| crystal | symmetry | case | theory | result |
|---|---|---|---|---|
| Al12C5S8 | I-4 | - | r2SCAN+rVV10 | density 2.64 g/cm³; cohesive energy 5.15 eV/atom |
| Hf4AsTe7 | P3m1 | - | r²SCAN | theoretical band gap 0.00 eV |
| Ir8Ge7B | Pm | - | r²SCAN | bulk modulus 191 GPa |
| Cs2Cu2HgSeS2 | Pmma | - | r2SCAN+rVV10 | net magnetic moment 0.00 μB per atom |
| (2 0 1) TeSe5 surface | C2 | - | r2SCAN+rVV10 | surface energy 0.24 J/m² |
| (0 1 0) WMo2Ni3Pd3 surface | Pbcm | no spin | r²SCAN | surface energy 2.37 J/m² |
| (01-18) ordered Ba0.75Sr0.25O surface | R-3m | - | r²SCAN | ionization potential 3.30 eV |
| CaAlGeN3 | Cc | - | r²SCAN | density 4.02 g/cm³; energy above competing phases 150 meV/atom; cohesive energy 4.93 eV/atom |
| Ga7Ge9Te8 | R3m | - | LDA | density 5.64 g/cm³; energy above competing phases 31 meV/atom; states at Fermi level 0.13 per eV per atom |
| GaAl4S8 | F-43m | - | r2SCAN+rVV10 | shear modulus 23 GPa; Young's modulus 63 GPa |
| Zr2ZnGa5 | I4/mmm | - | r²SCAN | shear modulus 70 GPa; Young's modulus 172 GPa |
| Sr5Bi2Te2 | R3 | - | HSE | theoretical least direct gap 1.72 eV; theoretical band gap with spin-orbit coupling 1.26 eV |
| BiOTe2 | C2 | - | HSE06 with spin-orbit coupling | excess of the least direct gap over the band gap by HSE06 with spin-orbit coupling 0.08 eV; narrowing of HSE06's band gap by spin-orbit coupling 0.27 eV |
| Ti2Si3Se | Cmcm | - | r²SCAN | formation energy -0.74 eV per atom |
| Ni5Ta4O15 | R-3 | - | r²SCAN | bulk modulus 180 GPa |
| TiRh3Ir8 | P-3m1 | - | r²SCAN | shear modulus 206 GPa; Young's modulus 512 GPa |